Relaxed structures from a DFT study of the reaction Ga-N-H* + TaCl5 → Ga-N-TaCl4* + HCl (next cycle's ligand exchange; following N-H* + GaMe3 → N-GaMe2* + CH4 and then N-GaMe2* + NH3 → N-GaMe(NH2)* + CH4 and then N-GaMe(NH2)* + NH3 → N-Ga(NH2)2* + CH4; the grafted Ga is bonded to one N and one NH2 of the surface) on β-Si3N4(0001) with 6.0 NH2 and 6.0 NH per nm²

They can include metastable forms, forms that only their symmetry keeps from distorting, and reference structures, such as a clean host or a free molecule. Many lattices were held, and may come from another functional. Learned potentials proposed many of the starting structures, and made any amorphous part.

A slab (4 Cl, 1 Ga, 47 H, 71 N, 45 Si and 1 Ta atoms), relaxed in r2SCAN+rVV10 with the first 60 atoms held:
169
Lattice="13.1581 0 0 -6.5791 11.3953 0 0 0 27.5" pbc="T T F"
H 10.907 0.976 6
H 6.859 1.361 6
H 1.971 1.461 6
H 4.328 4.775 6
H 0.28 5.159 6
H 8.55 5.26 6
H -2.251 8.573 6
H 6.859 8.958 6
H 1.971 9.058 6
H 4.546 1.866 6.36
H -0.657 2.727 6.36
H 9.268 3.005 6.359
H -2.033 5.664 6.36
H 5.922 6.525 6.36
H 2.69 6.803 6.359
H 4.546 9.463 6.36
H -0.657 10.323 6.36
H -3.89 10.602 6.359
N 8.772 0 7.197
Si 10.487 0.212 7.197
Si 7.731 1.378 7.197
Si 1.52 2.207 7.197
N -0.203 2.392 7.197
N 4.609 2.426 7.197
N 8.752 2.779 7.197
N 2.193 3.798 7.197
Si 3.908 4.011 7.197
Si 1.152 5.177 7.197
Si 8.099 6.006 7.197
N -1.97 6.225 7.197
N 6.376 6.19 7.197
N 2.173 6.577 7.197
N -4.386 7.597 7.197
Si -2.672 7.809 7.197
Si 7.731 8.975 7.197
Si 1.52 9.804 7.197
N -0.203 9.989 7.197
N 4.609 10.023 7.197
N -4.406 10.375 7.197
N 4.386 0 8.649
N 10.985 1.02 8.649
N 1.97 1.372 8.649
N 6.782 1.406 8.649
Si 5.059 1.591 8.649
Si -1.152 2.42 8.649
Si 9.251 3.586 8.649
N -2.193 3.798 8.649
N 4.406 4.818 8.649
N 0.203 5.205 8.649
N 8.549 5.171 8.649
Si -1.52 5.39 8.649
Si 5.427 6.218 8.649
Si 2.672 7.384 8.649
N 4.386 7.597 8.649
N -2.173 8.617 8.649
N 1.97 8.969 8.649
N 6.782 9.003 8.649
Si 5.059 9.188 8.649
Si -1.152 10.017 8.649
Si -3.908 11.183 8.649
N 8.771 0.002 10.123
Si 10.492 0.205 10.098
Si 7.741 1.394 10.099
Si 1.505 2.206 10.103
N -0.218 2.396 10.093
N 4.614 2.408 10.09
N 8.758 2.798 10.096
N 2.192 3.797 10.13
Si 3.912 3.995 10.1
Si 1.156 5.186 10.105
Si 8.086 6.008 10.105
N -1.96 6.213 10.095
N 6.359 6.192 10.1
N 2.182 6.588 10.095
N -4.387 7.599 10.128
Si -2.665 7.797 10.104
Si 7.735 8.986 10.098
Si 1.508 9.808 10.093
N -0.217 9.978 10.097
N 4.611 10.011 10.094
N -4.401 10.388 10.094
N 10.98 1.021 11.541
N 6.795 1.417 11.548
Si 5.077 1.562 11.537
N 1.968 8.977 11.544
N 6.785 9.012 11.549
N 1.953 1.371 11.555
Si -1.165 2.416 11.553
Si 9.244 3.611 11.559
N -2.194 3.806 11.648
N 4.409 4.795 11.559
N 0.217 5.226 11.562
N 8.531 5.185 11.561
Si -1.506 5.392 11.563
Si 5.414 6.206 11.561
Si 2.67 7.398 11.551
N -2.17 8.59 11.564
Si 5.061 9.205 11.569
Si -1.154 9.984 11.564
Si -3.909 11.195 11.553
N -2.186 11.372 11.64
N 4.386 7.599 11.661
N -0.155 2.425 12.932
N 4.546 2.407 12.907
N 8.739 2.749 12.942
N 6.418 6.208 12.942
N -2.025 6.252 12.946
N 2.174 6.531 12.942
N -0.136 9.994 12.949
N 4.552 10.057 12.944
N -4.406 10.324 12.94
Si 10.49 0.233 13.005
Si 7.718 1.382 13.016
Si 1.538 2.209 13.019
Si 3.9 3.976 12.998
Si 1.143 5.164 13.029
Si 8.112 6.001 13.037
Si -2.693 7.821 13.031
Si 7.724 8.962 12.991
Si 1.566 9.84 12.982
N 8.778 0.029 13.158
N 2.196 3.802 13.171
N 8.753 7.6 13.177
H 4.129 1.781 13.597
H 9.502 2.688 13.62
H -0.49 3.105 13.617
H -2.425 5.619 13.641
H -3.63 10.235 13.602
H -0.472 10.685 13.624
H 2.898 6.533 13.657
H 5.979 6.634 13.754
N 10.914 1.153 14.402
N 6.715 1.279 14.416
N 2.114 1.394 14.423
N 0.155 5.093 14.436
N -2.278 8.739 14.43
N 2.186 9.03 14.421
N 6.711 9.107 14.439
N 4.449 4.716 14.464
N 8.655 5.198 14.456
H 1.894 8.061 14.522
Ga 4.454 9.048 14.533
H 1.9 0.417 14.554
H 11.883 1.392 14.554
H 6.016 1.996 14.555
H 8.377 4.236 14.593
H 5.452 4.675 14.613
H -0.511 5.84 14.578
H -1.301 8.935 14.601
H 6.772 10.077 14.743
H 4.381 6.389 14.954
H 7.048 8.533 15.218
H 10.453 0.892 15.263
H 7.2 1.072 15.279
H 2.083 1.913 15.29
H 3.984 4.355 15.291
H 0.655 4.897 15.295
H 8.556 5.733 15.312
H -2.748 8.454 15.28
H 1.881 9.505 15.268
N 4.445 7.348 15.358
N 4.513 9.7 16.385
H 5.333 10.209 16.703
H 3.718 10.197 16.776
Ta 4.497 7.583 17.264
Cl 6.921 7.55 17.29
Cl 2.134 7.842 17.487
Cl 4.387 5.333 17.837
Cl 4.695 8.83 19.286

A slab (4 Cl, 1 Ga, 47 H, 71 N, 45 Si and 1 Ta atoms), relaxed in r2SCAN+rVV10 with the first 60 atoms held:
169
Lattice="13.1581 0 0 -6.5791 11.3953 0 0 0 27.5" pbc="T T F"
H 10.907 0.976 6
H 6.859 1.361 6
H 1.971 1.461 6
H 4.328 4.775 6
H 0.28 5.159 6
H 8.55 5.26 6
H -2.251 8.573 6
H 6.859 8.958 6
H 1.971 9.058 6
H 4.546 1.866 6.36
H -0.657 2.727 6.36
H 9.268 3.005 6.359
H -2.033 5.664 6.36
H 5.922 6.525 6.36
H 2.69 6.803 6.359
H 4.546 9.463 6.36
H -0.657 10.323 6.36
H -3.89 10.602 6.359
N 8.772 0 7.197
Si 10.487 0.212 7.197
Si 7.731 1.378 7.197
Si 1.52 2.207 7.197
N -0.203 2.392 7.197
N 4.609 2.426 7.197
N 8.752 2.779 7.197
N 2.193 3.798 7.197
Si 3.908 4.011 7.197
Si 1.152 5.177 7.197
Si 8.099 6.006 7.197
N -1.97 6.225 7.197
N 6.376 6.19 7.197
N 2.173 6.577 7.197
N -4.386 7.597 7.197
Si -2.672 7.809 7.197
Si 7.731 8.975 7.197
Si 1.52 9.804 7.197
N -0.203 9.989 7.197
N 4.609 10.023 7.197
N -4.406 10.375 7.197
N 4.386 0 8.649
N 10.985 1.02 8.649
N 1.97 1.372 8.649
N 6.782 1.406 8.649
Si 5.059 1.591 8.649
Si -1.152 2.42 8.649
Si 9.251 3.586 8.649
N -2.193 3.798 8.649
N 4.406 4.818 8.649
N 0.203 5.205 8.649
N 8.549 5.171 8.649
Si -1.52 5.39 8.649
Si 5.427 6.218 8.649
Si 2.672 7.384 8.649
N 4.386 7.597 8.649
N -2.173 8.617 8.649
N 1.97 8.969 8.649
N 6.782 9.003 8.649
Si 5.059 9.188 8.649
Si -1.152 10.017 8.649
Si -3.908 11.183 8.649
N 8.771 -0.001 10.123
Si 10.492 0.202 10.097
Si 7.741 1.393 10.1
Si 1.505 2.206 10.102
N -0.218 2.397 10.093
N 4.615 2.409 10.092
N 8.757 2.798 10.096
N 2.191 3.798 10.128
Si 3.912 3.995 10.1
Si 1.156 5.186 10.103
Si 8.086 6.009 10.104
N -1.963 6.213 10.094
N 6.359 6.191 10.097
N 2.184 6.587 10.092
N -4.388 7.6 10.131
Si -2.665 7.799 10.104
Si 7.734 8.988 10.103
Si 1.508 9.806 10.092
N -0.216 9.977 10.097
N 4.614 10.009 10.1
N -4.398 10.387 10.093
N 10.976 1.023 11.536
N 6.798 1.417 11.55
Si 5.081 1.569 11.542
Si 2.675 7.393 11.546
N 1.967 8.97 11.543
Si -3.9 11.198 11.548
N 1.956 1.371 11.551
Si -1.167 2.416 11.551
Si 9.241 3.611 11.56
N -2.196 3.806 11.648
N 4.407 4.794 11.56
N 0.213 5.228 11.558
N 8.527 5.186 11.563
Si -1.509 5.393 11.561
Si 5.413 6.201 11.553
N -2.169 8.592 11.565
N 6.79 9.019 11.56
Si 5.066 9.207 11.583
Si -1.151 9.986 11.565
N -2.179 11.377 11.639
N 4.39 7.599 11.665
N -0.159 2.412 12.931
N 4.557 2.416 12.917
N 8.734 2.75 12.943
N 6.415 6.204 12.936
N -2.029 6.254 12.943
N 2.194 6.511 12.936
N -4.387 10.33 12.933
Si 10.491 0.242 13.002
Si 7.717 1.381 13.019
Si 1.534 2.199 13.018
Si 3.894 3.979 13.006
Si 1.141 5.152 13.022
Si 8.113 6.008 13.035
Si -2.693 7.825 13.033
Si 7.734 8.981 13.006
Si 1.569 9.84 12.977
N -0.132 9.992 12.952
N 4.56 10.066 12.959
N 8.779 0.025 13.16
N 2.189 3.791 13.16
N 8.751 7.605 13.187
H 4.146 1.787 13.608
H 9.496 2.698 13.623
H -0.498 3.082 13.623
H -2.423 5.619 13.637
H 2.99 6.391 13.561
H -3.621 10.262 13.607
H -0.467 10.686 13.625
H 5.984 6.743 13.678
N 10.89 1.174 14.398
N 6.721 1.271 14.421
N 2.108 1.39 14.426
N 0.152 5.095 14.429
H 1.913 7.989 14.367
N -2.268 8.737 14.431
N 2.194 8.971 14.387
N 6.736 9.131 14.448
N 4.362 4.779 14.461
N 8.655 5.201 14.453
H 1.872 0.421 14.577
H 11.856 1.389 14.601
H 6.038 1.998 14.584
H 8.365 4.247 14.613
H 5.358 4.873 14.616
H -0.511 5.845 14.569
H -1.293 8.933 14.603
Ga 4.353 9.134 14.588
H 6.647 10.118 14.684
H 10.368 0.946 15.233
H 7.201 1.021 15.276
H 2.079 1.921 15.285
H 3.928 4.396 15.295
H 0.648 4.894 15.289
H 8.643 5.745 15.307
H 3.954 6.639 15.329
H -2.746 8.473 15.284
H 7.135 8.688 15.278
H 1.871 9.354 15.276
H 5.487 7.074 15.503
N 4.543 7.447 15.513
N 4.395 9.833 16.365
H 4.445 10.792 16.69
Cl 2.027 8.029 17.485
Cl 6.803 8.124 17.609
Ta 4.393 8.317 17.584
Cl 4.43 5.972 18.143
Cl 4.366 9.511 19.545
